Calculated properties

Ti₂Cu₇ [Fmmm] was studied in PBEsol, where its lowest optical phonon at the zone centre (negative if imaginary) equals 75.57 cm⁻¹.